First-principles data

| formula | space group | theory | ΔE_mix vs. F-43m CdSe and F-43m CdS [meV/atom] |
|---|---|---|---|
| Cd4Se3S | P-43m, cubic | PBE+D3 | 3.899 |
| Cd2SeS | P-4m2, tetragonal | r2SCAN | 5.624 |